{"compound": "[Ag(SO4)2]3− in water", "system": "linear, singlet, ligand bound by 2 sulfuryl O; ligand, in any protonation state: sulfate", "method": "ωB97M-V/SMD//B3LYP-D4 with no outer waters", "Wiberg bond order from Ag to the ligand's sulfuryl O": 0.23}
{"compound": "hexagonal La2O3", "space_group": "P-3m1", "system": "Ge on La's site next to interstitial O, in its lowest form at each charge", "method": "HSE06", "remark": "the pair may not be bound; not checked against measurements", "transition level above the valence band top at a hydrostatic volume change of -1.5% (+1/-1) [eV]": 1.729, "transition level above the valence band top at a hydrostatic volume change of +1.5% (+1/-1) [eV]": 1.648, "transition level above the valence band top at -2% biaxial strain in the (001) plane (+1/-1) [eV]": 1.744, "transition level above the valence band top at +2% biaxial strain in the (001) plane (+1/-1) [eV]": 1.524, "transition level above the valence band top at -1% strain under uniaxial stress along [100] in the most favourable orientation (+1/-1) [eV]": 1.675, "transition level above the valence band top at +1% strain under uniaxial stress along [100] in the most favourable orientation (+1/-1) [eV]": 1.697}
{"compound": "NO on the 2×1 reconstructed Ge(100) surface terminated by one H per dimer atom", "system": "molecularly adsorbed at 0.78 per nm²", "method": "r2SCAN+rVV10", "remark": "not checked against measurements; at best metastable, as a reacted form is lower in r2SCAN+rVV10", "adsorption energy (negative if bound) [eV]": -0.23}
{"compound": "magnesium oxide (MgO)", "space_group": "Fm-3m", "system": "complex of titanium incorporated on the magnesium sublattice and sodium incorporated on the magnesium sublattice, charge -1, spin 1, about C2v symmetry, nucleus: O with 6 Mg at 2.10 to 2.11 Å, 4.72 Å from the atom with the most spin, mean of 4 alike", "method": "r2SCAN on HSE06 geometries", "remark": "in a test radical the isotropic part was over 25% off the all-electron value", "isotropic ¹⁷O hyperfine coupling a [MHz]": -0.45, "axial ¹⁷O hyperfine coupling b (A∥ = a + 2b) [MHz]": -0.13}
{"compound": "bixbyite In2O3", "space_group": "Ia-3", "system": "Ga on In's site next to Mo on In's site, charge +2, spin 1/2, on the In site with 6 O at a mean 2.19 Å and the In site with 6 O at a mean 2.19 Å, about C1 symmetry, nucleus: In with 6 O at 2.12 to 2.29 Å, 3.38 Å from the atom with the most spin", "method": "r2SCAN on HSE06 geometries", "quadrupole coupling eQVzz/h of ¹¹⁵In [MHz]": 117, "net spin on the atom (in its Voronoi cell) [electrons]": 0.011}
{"compound": "product complex for the gas-phase abstraction reaction Al(CH3)3 + O → Al(CH2)(CH3)2 + OH", "system": "on the triplet surface", "method": "ωB97M-V//ωB97X-D3(BJ)", "remark": "not checked against measurements", "enthalpy at 298 K relative to the separated reactants [kJ/mol]": -228.0}
{"compound": "the reaction Cu(P(CH3)3)(acac)* → Cu(CH3C(O)CHC(CH2)O)(P(CH3)3)* + H* on Al-terminated θ-CuAl2(001) precovered with 2.7 CH3CH(CH2)CH3 per nm²", "system": "1.83 nm² cell, acac: acetylacetonate", "method": "harmonic transition-state theory on rev-vdW-DF2", "remark": "this method missed its lab check on clean surfaces' barriers; the surface itself rearranges; a bond is so stretched that an adsorbate may be little more than its pieces; the layer rearranges into a higher form than its reference, and a lower one may exist; an adsorbed state may be short-lived; it may split as it lands; the search may have missed a lower arrangement of the layer; may be too fast, as any rise to the separated fragments isn't counted", "log10 of the forward rate constant in s⁻¹ (200 °C)": -3.8, "log10 of the forward rate constant in s⁻¹ (300 °C)": -0.9, "log10 of the forward rate constant in s⁻¹ (400 °C)": 1.2}
{"compound": "reaction Ir(C2H4)2(Cp)* + O* → Ir(cyclo[CCHCHCHCH])(C2H4)2* + OH* on Ir(100)", "method": "harmonic transition-state theory on rev-vdW-DF2", "remark": "this method missed its lab check on barriers; a lower minimum lies just before the saddle; DFT didn't follow the whole path", "log10 of the forward rate constant in s⁻¹ (200 °C, per site at unit coverages)": 11.6, "log10 of the forward rate constant in s⁻¹ (300 °C, per site at unit coverages)": 11.7, "log10 of the forward rate constant in s⁻¹ (400 °C, per site at unit coverages)": 11.8}
{"compound": "α-quartz SiO2", "space_group": "P3221", "system": "Ag on Si's site, net spin 0 μB at charge -1 and 1 μB at charge -2", "method": "HSE06", "mass-weighted displacement ΔQ between the charge states (-1/-2) [amu^½ Å]": 9.07, "largest displacement of an atom between the charge states (-1/-2) [Å]": 0.60}
{"compound": "CuAu-I ordered InGaAs2", "space_group": "P-4m2", "system": "Be on Ga's site next to Si on In's site, In and Ga in alternate (001) planes (the real alloy is mostly random), charge 0, C1 symmetry, local vibrational mode: the 2nd highest of 6", "method": "PBEsol at r2SCAN's lattice", "harmonic wavenumber (64-site cell, one k-point) [cm-1]": 426}
{"compound": "nickel disilicide (NiSi2)", "space_group": "Fm-3m", "system": "CaF2-type, under pure shear stress on (001) along [110]", "method": "GGA-PBEsol", "remark": "past the first instability in r2SCAN", "true shear stress (at 31.5% shear strain) [GPa]": 17.4, "true shear stress (at 33.2% shear strain) [GPa]": 16.9, "true shear stress (at 35% shear strain) [GPa]": 14.6}
{"compound": "[La(H2O)9]³⁺(aq) + SO4²⁻(aq) ⇌ [La(SO4)(H2O)8]⁺(aq) + H2O", "system": "ligand, in any protonation state: sulfate", "method": "r2SCAN-D4/SMD//B3LYP-D4 with 12 explicit outer waters", "remark": "the same calculation in ωB97M-V/SMD missed its lab check; the method's mean absolute error on like measurements is 2.9 log units", "log10 of the binding constant at 25 °C": 4.9}